formula; system; method; remark; segregation energy from the film's middle (negative if favorable) [eV per Mg]
slab model of the tetragonal HfO2 (101) surface (P42/nmc, free-standing, 6 cation layers); indexed on a 3.6 × 3.6 × 5.2 Å cell, bare, doped with 1 Mg for Hf and 1 O vacancy per 45 Å² cell, dopants in the outermost cation layer; r2SCAN+rVV10; "this method missed its lab check; includes the doped film's leaving its phase; includes the doped film's leaving its phase with the dopants in the middle"; -0.939